First-principles data

formula, space group, system, method, remark, result
B2Cu2S3Se, "C2, no. 5", under biaxial strain of +1% in the (001) plane, DFT-PBEsol, without LO-TO splitting, highest zone-center phonon 636 cm⁻¹
Ca2LaNbO6, R3, -2% biaxial strain in the (0001) plane, DFT (r2SCAN), -, strain normal to the (0001) plane 2.165 %
Rb2Pd3Se4, Fmmm, -, hybrid DFT (HSE06), -, lowest optical phonon at the zone centre (negative if imaginary) 46.37 cm⁻¹
antiperovskite AlCLu3, -, -, hybrid DFT (HSE06), without LO-TO splitting, highest zone-center phonon 409 cm⁻¹
AuC4K3N4, "R3c, no. 161", -, r²SCAN+D3(BJ)-ATM, without LO-TO splitting, highest zone-center phonon 2147 cm⁻¹
Zr2TaNbGe2, Immm, +1.5% biaxial strain in the (001) plane, PET-OMat-S (machine-learned potential), -, "energy relative to the unstrained cell 7.565 meV/atom; mean in-plane stress, positive in tension 4.055 GPa"
PdNiGe (palladium nickel germanide), "P4/nmm, no. 129", uniaxial strain ∥ [001]: +1%, DFT (LDA), -, "density of states within about 0.2 eV of the Fermi level 0.164 states/eV per atom; energy relative to the unstrained cell 0.918 meV/atom; uniaxial stress, positive in tension 2.230 GPa"
Zr4N (zirconium nitride), "Cmmm, no. 65", -, DFT (r2SCAN), -, lowest optical phonon at the zone centre (negative if imaginary) 42.45 cm⁻¹